Simulation summary

Within DFT-PBEsol, Zr(W) in bcc tungsten (1 out of 32) (remark: doubtful) is found to have a substitution energy of -0.14 eV.
Within r²SCAN+rVV10, PtTi2ZrSi4 [Pm] is found to have a density of states within about 0.4 eV of the Fermi level of 0.535 states/eV per atom.
A (010)-oriented surface of Na3Sr2CaSb2Bi [Amm2] (thickness t = 13.9 Å) was studied in DFT-HSE06 (remark: doubtful: it includes the strain energy of another functional's geometry), where its surface energy equals 0.63 J/m2.
Hf substituting for Y in YScB4 [P6/mmm] (1 in 9) was studied in DFT-r2SCAN, where its lattice constant a equals 3.207 Å, its lattice constant c equals 7.366 Å, its mean distance from the doped site to its 12 nearest neighbours equals 2.646 Å and its change in volume per atom equals -1.112 %.